DFT results

| Compound | Space group | System | Functional | Remark | Result | measured |
|---|---|---|---|---|---|---|
| LiCuPbN2 | P-4m2 | - | LDA | doubtful | N(E) within ~0.2 eV of EF 0.123 states/eV per atom | - |
| monoclinic ZrTi3N4 | C2/m, monoclinic | uniaxially strained by +1.5% along [001] | TPSS | - | N(E) within ~0.2 eV of EF 0.409 states/eV per atom | - |
| monoclinic InVS2Se2 | Cm, monoclinic | uniaxially strained by +1.5% along [001] | PBE+D3(BJ) | - | N(E) within ~0.2 eV of EF 0.263 states/eV per atom; electron spin polarization in an energy window around EF 79.16 %; maximum local spin moment 1.721 μB; strain energy 0.976 meV per atom; uniaxial stress σ (positive in tension) 1.028 GPa | - |
| cubic V3CdN | Pm-3m, cubic | - | PBE | doubtful | N(E) within ~0.2 eV of EF 1.252 states/eV per atom | - |
| PdNi3 | Pmmm | - | PBEsol | - | N(E) within ~0.2 eV of EF 1.656 states/eV per atom; avg. Fermi velocity vF 2.202 10⁵ m/s; electron spin polarization in an energy window around EF -78.71 %; maximum local spin moment 0.698 μB | - |
| trigonal PtCoNiSi6 | P3m1, trigonal | - | r2SCAN | - | N(E) within ~0.2 eV of EF 0.159 states/eV per atom | - |
| CaCu5 | P6/mmm | - | SCAN | - | N(E) within ~0.2 eV of EF 0.405 states/eV per atom | - |
| monoclinic Co3Cu2 | C2/m, monoclinic | biaxially strained by +1.6% in the (100) plane | PBE | - | N(E) within ~0.2 eV of EF 1.007 states/eV per atom; electron spin polarization in an energy window around EF -68.73 %; maximum local spin moment 1.620 μB | - |
| cubic RhCu | Pm-3m, cubic | - | r2SCAN | - | N(E) within ~0.2 eV of EF 0.669 states/eV per atom; avg. Fermi velocity vF 4.837 10⁵ m/s; electron spin polarization in an energy window around EF -68.01 %; maximum local spin moment 1.006 μB | - |
| tetragonal ZrTiN2 | P4/mmm, tetragonal | - | r2SCAN | - | N(E) within ~0.2 eV of EF 0.413 states/eV per atom; avg. Fermi velocity vF 7.397 10⁵ m/s | - |
| tetragonal Ta2WCrN2 | P4mm, tetragonal | - | PBEsol | - | N(E) within ~0.2 eV of EF 0.272 states/eV per atom | - |
| CdSnSe2 | P4mm | - | r2SCAN | - | N(E) within ~0.2 eV of EF 0.140 states/eV per atom | - |
| alpha-tungsten diphosphide | - | ε = +1.6% along [010], all other strain components zero | rev-vdW-DF2 | - | N(E) within ~0.2 eV of EF 0.326 states/eV per atom; strain energy 3.580 meV per atom; uniaxial stress σ (positive in tension) 4.609 GPa | - |
| α-aluminum | - | - | PBEsol | - | N(E) within ~0.2 eV of EF 0.384 states/eV per atom; avg. Fermi velocity vF 14.91 10⁵ m/s; isotropic shear modulus μ (Hill approximation) 35.39 GPa; polycrystalline Young's modulus (Hill) 92.95 GPa; C11 122.6 GPa; C12 63.05 GPa | shear modulus 26.5 GPa (isotropic-solid value), Young's modulus 70 GPa (bulk), C11 108 GPa (fcc, single crystal, 298 K), C12 62.2 GPa (fcc, single crystal, 298 K) |
| HfCrN2 | Pmm2 | - | PBE | - | N(E) within ~0.2 eV of EF 0.244 states/eV per atom; avg. Fermi velocity vF 2.150 10⁵ m/s | - |
| rhombohedral PbSiGe2 | R3m, rhombohedral | - | LDA | - | N(E) within ~0.2 eV of EF 0.087 states/eV per atom; isotropic shear modulus μ (Hill approximation) 37.44 GPa; polycrystalline Young's modulus (Hill) 93.21 GPa; C11 113.9 GPa; C12 37.37 GPa; C13 30.06 GPa | - |